First-principles data

YSc3O8 (space group Cm), -1.6% biaxial strain in the (010) plane
functional: r2SCAN0
calculated smallest direct gap: 6.755 eV

monoclinic KAsF4 (space group C2), +0.75% biaxial strain in the (001) plane
functional: r2SCAN+D3(BJ)-ATM
static k value: 6.0

cubic MgZnSi (space group F-43m)
functional: r2SCAN+rVV10
formation energy per atom: 0.00 eV atom⁻¹

monoclinic HfZr3S8 (space group Pm)
functional: PET-MAD-S 1.6+D3(BJ) (machine-learned potential)
cell volume per atom: 22.9 Å³/atom

tetragonal Nb7Pt (space group P4/mmm)
functional: HSE06
calculated VBM–CBM gap: 0.00 eV

Lu2PbI2 (space group R-3m)
functional: rVV10
lowest q = 0 optical phonon frequency ν_opt (minus sign if imaginary): 53.93 cm-1

tetragonal Y3Cu2Al (space group P4/mmm)
functional: SevenNet-l3i5 (machine-learned potential)
bulk modulus: 70 GPa

tetragonal BeCdSi2As4 (space group I-4)
functional: PBEsol
remark: doubtful
average high-frequency dielectric constant: 12.58
directionally averaged long-wavelength refractive index: 3.547

monoclinic HfSnO4 (space group C2/c)
functional: r²SCAN
formation energy per atom: -2.76 eV atom⁻¹

monoclinic Tl3OCl (space group C2/m)
functional: rVV10
remark: without LO-TO splitting
highest optical phonon frequency at Γ: 256 cm-1

rhombohedral In2Al3P4As (space group R3m)
functional: r²SCAN
remark: without LO-TO splitting
highest optical phonon frequency at Γ: 445 cm-1

cubic Ba3GaO (space group Pm-3m)
functional: optB88-vdW
DOS within ~0.2 eV of EF: 0.956 states/eV per atom